Calculated properties

| formula | system | theory | remark | result |
|---|---|---|---|---|
| a-SiO2 (4.1 Si-CH3/nm²) | O atom (in OH; bonded to H, and to Si of the surface) of reacted OH (bonded to the surface, from which CH3 came loose), coverage 0.69 per nm² | r²SCAN on r²SCAN+rVV10 geometries | one small patch, and a learned potential made the glass; other products may be lower | net Bader charge of the oxygen atom in the ground state -1.46 e; O Bader charge (core-hole state, incl. hole charge) -0.90 e; Bader electrons gained by the adsorbate upon core-hole creation (overestimates the charge transfer) 0.22 |
| polar orthorhombic (Pca21) Hf0.5Zr0.5O2 with Y on 12.5% of the cation sites and compensating vacancies on 3.12% of the O sites | (111) film at +2% biaxial strain, one quasi-random Hf14Zr14Y4O62 cell | PBEsol | not checked against measurements; the polar phase is strongly distorted | average high-frequency dielectric constant ε∞ 5.14 |